IrSbS in Pca21 / the Bethe-Salpeter equation (on r2SCAN's bands) / S1 exciton binding energy (BSE): 0.071 eV / exciton singlet–triplet splitting: 10.1 meV / E(first non-dark singlet) − E(S1): 0.000 meV
BaSr3Ti4O12 in P4/mmm / the Bethe-Salpeter equation (on r2SCAN's bands) / S1 exciton binding energy (BSE): 0.287 eV / exciton singlet–triplet splitting: 2.7 meV
NaHgBr3 in Pnma / the Bethe-Salpeter equation (on r2SCAN's bands) / S1 exciton binding energy (BSE): 0.880 eV / exciton singlet–triplet splitting: 301.5 meV / first bright exciton's oscillator strength in its most strongly absorbed polarisation: 0.7 per nm³ / first bright exciton's total oscillator strength: 0.25 per nm³ / E(first non-dark singlet) − E(S1): 10 meV / first bright exciton energy above S1: 10 meV
Bi6MoO12 in R-3 / the Bethe-Salpeter equation (on r2SCAN's bands) / S1 exciton binding energy (BSE): 0.289 eV / first bright exciton's oscillator strength in its most strongly absorbed polarisation: 0.5 per nm³ / first bright exciton's total oscillator strength: 0.32 per nm³ / E(first non-dark singlet) − E(S1): 0.000 meV / first bright exciton energy above S1: 12 meV
tetragonal PbWO4 / the Bethe-Salpeter equation (on r2SCAN's bands) / S1 exciton binding energy (BSE): 0.577 eV / exciton singlet–triplet splitting: 139.6 meV / first bright exciton's oscillator strength in its most strongly absorbed polarisation: 8.0 per nm³ / first bright exciton's total oscillator strength: 5.34 per nm³ / E(first non-dark singlet) − E(S1): 0.000 meV / first bright exciton energy above S1: 0.000 meV
GaSiO3 in I41/a / the Bethe-Salpeter equation (on r2SCAN's bands) / S1 exciton binding energy (BSE): 1.404 eV / first bright exciton energy above S1: 0.000 meV / E(first non-dark singlet) − E(S1): 0.000 meV / first bright exciton's total oscillator strength: 2.31 per nm³ / first bright exciton's oscillator strength in its most strongly absorbed polarisation: 3.47 per nm³ / exciton singlet–triplet splitting: 1556.9 meV
Pb7SCl12 in R-3 / the Bethe-Salpeter equation (on r2SCAN's bands) / S1 exciton binding energy (BSE): 0.411 eV / exciton singlet–triplet splitting: 220.9 meV / first bright exciton's oscillator strength in its most strongly absorbed polarisation: 2.4 per nm³ / first bright exciton's total oscillator strength: 0.81 per nm³ / E(first non-dark singlet) − E(S1): 0.000 meV / first bright exciton energy above S1: 0.000 meV
Na3NdBr6 in R-3, gap: G0W0 / the Bethe-Salpeter equation (on r2SCAN's bands) / S1 exciton binding energy (BSE): 1.707 eV / first bright exciton energy above S1: 173 meV / E(first non-dark singlet) − E(S1): 65 meV / first bright exciton's total oscillator strength: 0.36 per nm³ / first bright exciton's oscillator strength in its most strongly absorbed polarisation: 1.1 per nm³ / exciton singlet–triplet splitting: 154.3 meV
BiWSbO6 in C2 / the Bethe-Salpeter equation (on r2SCAN's bands) / S1 exciton binding energy (BSE): 0.440 eV / E(first non-dark singlet) − E(S1): 133 meV
Na6MgO4 in P63mc / the Bethe-Salpeter equation (on r2SCAN's bands) / S1 exciton binding energy (BSE): 0.718 eV / first bright exciton's oscillator strength in its most strongly absorbed polarisation: 3.3 per nm³ / first bright exciton's total oscillator strength: 1.09 per nm³ / E(first non-dark singlet) − E(S1): 10 meV / first bright exciton energy above S1: 10 meV
Ruddlesden–Popper Sr3Ti2O7 in I4/mmm / the Bethe-Salpeter equation (on r2SCAN's bands) / S1 exciton binding energy (BSE): 0.330 eV / exciton singlet–triplet splitting: 11.1 meV / first bright exciton's oscillator strength in its most strongly absorbed polarisation: 0.5 per nm³ / first bright exciton's total oscillator strength: 0.34 per nm³ / E(first non-dark singlet) − E(S1): 2 meV / first bright exciton energy above S1: 2 meV